Simulation summary

HSE06 hybrid DFT gives a Sr substitutional on Hf (Sr_{Hf}) in HfO2 (hafnium(IV) oxide) in Pca21, No. 29 (defect charge -1, electron spin 1/2, point symmetry ~C1) (remark: this charge is never the stable one; the electron may be partly the host's own) a total hafnium spin population of -0.02 electrons, a total oxygen spin population of 1.00 electrons and a total strontium spin population of 0.02 electrons.